{"compound": "the gas-phase protolysis WH3F3 + H2 → WH4F2 + HF", "method": "ωB97X-D3(BJ)", "activation entropy at 298 K and 1 bar relative to the separated reactants on the singlet surface [J/(mol K)]": -123.9, "zero-point energy correction to the activation enthalpy from separated reactants (singlet pathway) [kJ mol⁻¹]": 10.5}
{"compound": "gas-phase abstraction Cu(N,N'-diisopropylacetamidinate) + Cl → Cu(CH3CH(CH3)NC(CH2)NCH(CH3)CH3) + HCl", "system": "iPr-amd: N,N'-diisopropylacetamidinate", "method": "ωB97X-D3(BJ)", "entropy of the doublet transition state relative to the separated reactants at 298 K and 1 bar [J/(mol K)]": -107.6, "zero-point energy of the doublet transition state relative to the separated reactants [kJ mol⁻¹]": -19.6}
{"compound": "the gas-phase protolysis Ta(CH3O)5 + HCl → Ta(CH3O)4Cl + CH3OH", "method": "ωB97X-D3(BJ)", "activation entropy at 298 K and 1 bar relative to the separated reactants on the singlet surface [J/(mol K)]": -149.7, "zero-point energy correction to the activation enthalpy from separated reactants (singlet pathway) [kJ mol⁻¹]": 4.1}
{"compound": "the gas-phase protolysis Cu(P(CH3)3)(acac) + HCl → Cu(P(CH3)3)Cl + Hacac", "system": "Hacac: acetylacetone (enol), acac: acetylacetonate", "method": "ωB97X-D3(BJ)", "activation entropy at 298 K and 1 bar relative to the separated reactants on the singlet surface [J/(mol K)]": -162.4, "zero-point energy correction to the activation enthalpy from separated reactants (singlet pathway) [kJ mol⁻¹]": 11.7}